Calculated properties

a collision-limit estimate on PBE0-D3(BJ) with Lindemann falloff gives the gas-phase reaction SiI3N(CH3)2 → SiI3NCH3 + CH3 (remark: not checked against measurements; a structure keeps a stray imaginary mode) a log₁₀ kub (s⁻¹), upper bound at T = 300 °C and p(N2) = 100 Pa of -12.2.

a collision-limit estimate on r²SCAN-D4//PBE0-D3(BJ) with Lindemann falloff gives the gas-phase reaction Al(N(CH3)2)2Cl → Al(N(CH3)2)(CH3N)Cl + CH3 (remark: not checked against measurements) a log₁₀ kub (s⁻¹), upper bound at T = 300 °C and p(N2) = 100 Pa of -9.8.

a collision-limit estimate on ωB97M-V//PBE0-D3(BJ) with Lindemann falloff predicts that the gas-phase reaction Zr(CH3)2Cp2 → Zr(CH3)2Cp + Cp (remark: not checked against measurements) has a log₁₀ kub (s⁻¹), upper bound at T = 300 °C and p(N2) = 100 Pa of -17.2.

a collision-limit estimate on PBE0-D3(BJ) with Lindemann falloff gives the gas-phase reaction MoO2I → MoO2 + I (remark: not checked against measurements) a log₁₀ kub (s⁻¹), upper bound at T = 300 °C and p(N2) = 100 Pa of -15.3.

transition-state theory on ωB97M-V//PBE0-D3(BJ) with Lindemann falloff gives the gas-phase reaction Sc(Me-amd)Cp2 → Sc(CH3)Cp2 + CH3NCNCH3 (Me-amd: N,N'-dimethylacetamidinate) (remark: this method missed its lab check on main-group rates; the saddle lies below the separated products; a bond opens before this saddle, over an unknown barrier) a log₁₀ kub (s⁻¹), upper bound at T = 300 °C and p(N2) = 100 Pa of -9.5.

a collision-limit estimate on PBE0-D3(BJ) with Lindemann falloff predicts that the gas-phase reaction Mo(CO)6 → Mo(CO)5 + CO (remark: not checked against measurements) has a log₁₀ kub (s⁻¹), upper bound at T = 300 °C and p(N2) = 100 Pa of 3.2.

a collision-limit estimate on CCSD(T)//PBE0-D3(BJ) with Lindemann falloff predicts that the gas-phase reaction Al(CH2CHCH2)(C2H5)2 → Al(CH2CHCH2)(C2H5) + C2H5 (remark: not checked against measurements) has a log₁₀ kub (s⁻¹), upper bound at T = 300 °C and p(N2) = 100 Pa of -8.4.

a collision-limit estimate on ωB97M-V//PBE0-D3(BJ) with Lindemann falloff gives the gas-phase reaction WO2I2 → WO2I + I (remark: not checked against measurements) a log₁₀ kub (s⁻¹), upper bound at T = 300 °C and p(N2) = 100 Pa of -11.0.